Computed values

With HSE, we obtain for intermetallic Ti2CuAl3 (Pm) a DOS within ~0.2 eV of E_F of 0.331 states/eV per atom.
Calculations on Ti2CB (P-3m1) with LDA yield a formation energy of -0.64 eV per atom.
Calculations on Ca3SnSe4 (Cmmm) with r²SCAN yield a bulk modulus K of 52 GPa.
Calculations on lanthanum aluminum tantalum oxide (LaAlTa2O8) (P2/m) with MACE-MPA-0 (machine-learned potential) yield a V/N of 12.5 Å³ per atom.
With GGA-PBEsol, we obtain for VRuBi (F-43m) a Poisson's ratio (Hill) of 0.425, an isotropic aggregate V_P of 4.267 km s⁻¹, an isotropic aggregate V_S of 1.541 km s⁻¹ and an elastic Debye temperature θ_D of 195.5 K.
With PET-MAD-S 1.6 (machine-learned potential), we obtain for cobalt silicide (Co3Si) (P6_3/mmc) (uniaxial strain ∥ [0001]: +2.4%) a minimum optical phonon frequency ω_min at the Γ point (imaginary modes negative) of 77.00 cm^-1.
With r²SCAN0, we obtain for tin zinc selenide (SnZnSe2) (R3m) (keeping the SnZnS2 lattice) a calculated minimum direct energy gap of 1.766 eV.
Calculations on cesium potassium rubidium telluride (CsKRb2Te2) (P-3m1) with GGA-PBEsol yield a ρ_calc of 3.986 g/cm3, a mean NN distance of 3.640 angstrom, a lattice constant a of 6.031 angstrom, a lattice constant c of 7.911 angstrom and an average distance from the Rb site to its 7 nearest neighbors of 3.738 angstrom.
Calculations on hafnium tin oxide (Hf3SnO8) (C2/m) with GAM (remark: without LO-TO splitting) yield a highest-frequency Γ mode without LO–TO splitting of 750 cm^-1.
Calculations on NbGeP (P4/nmm) with revTPSS (remark: doubtful: it includes the strain energy of another functional's geometry) yield a formation energy of -0.61 eV per atom.
Calculations on tin germanide (SnGe4) (R3m) with GFN1-xTB (tight binding) yield a V/N of 25.9 Å³ per atom.
With GGA-PBEsol, we obtain for Ba2AuO2I (R-3m) a Voigt–Reuss–Hill shear modulus of 13.72 GPa, an E_VRH of 37.19 GPa, a second-order elastic constant C11 of 67.06 GPa, a second-order elastic constant C12 of 38.01 GPa and a second-order elastic constant C13 of 28.17 GPa.